Q: What does PBEsol+D3(BJ) give for Sr2TeS (space group P4/mmm)?
A: The E_mix (ref. SrTe and SrS, both Fm-3m) is 104.3 meV per atom.